When the (110) facet of ZrNb2Mo in #123 (film 6.8 angstroms in thickness) is calculated with DFT (LDA) (remark: doubtful: it includes the strain energy of another functional's geometry), the specific surface energy is 2.47 J m⁻². When the (11-20) facet of RuNi2Cu in #187 (film 5.1 angstroms in thickness) is calculated with hybrid DFT (HSE06) (remark: doubtful: it includes the strain energy of another functional's geometry), the specific surface energy is 1.53 J m⁻². We ran DFT (PBEsol) on the (100) facet of DyAgTe2 in #113 (film 3.5 angstroms in thickness) and found that its specific surface energy is 0.55 J m⁻². When the (100) surface of Sr2CuCrO3S in P4/nmm (3.9 Å film) is calculated with DFT (r2SCAN), the specific surface energy is 0.96 J m⁻². When the (110) surface of Ta4Nb2C5 in C2/m (4.5 Å film) is calculated with DFT (r2SCAN), the specific surface energy is 3.03 J m⁻². When the (100) facet of Mo2RhNi in #139 (film 3.7 angstroms in thickness) is calculated with DFT (LDA) (remark: doubtful: it includes the strain energy of another functional's geometry), the specific surface energy is 2.88 J m⁻². When the (010) facet of MnVSb2O8 in #65 (film 9.8 angstroms in thickness) is calculated with hybrid DFT (HSE06) (remark: doubtful: it includes the strain energy of another functional's geometry), the specific surface energy is 0.42 J m⁻². We ran PET-OMat-S (machine-learned potential) on the (11-20) facet of CdAlSbS in #160 (film 10.6 angstroms in thickness) and found that its specific surface energy is 0.36 J m⁻². We ran r2SCAN+D4 on the (110) facet of FrK2As in #225 (film 11.7 angstroms in thickness) and found that its specific surface energy is 0.30 J m⁻². We ran DFT (PBEsol) on the (100) surface of LaMnSi in P4/nmm (4.0 Å film) and found that its specific surface energy is 1.48 J m⁻². When the (101) surface of Ru3ZnSi2 in P4/mmm (11.1 Å film) is calculated with MS-PBEl (remark: doubtful: it includes the strain energy of another functional's geometry), the specific surface energy is 2.58 J m⁻². We ran DFT (PBEsol) on the (100) facet of BaPtPdIn2 in #129 (film 7.1 angstroms in thickness) (remark: doubtful: the cells may differ in a second way, such as a distortion that only some of them made, so their differences needn't come from the stated change) and found that its specific surface energy is 0.82 J m⁻².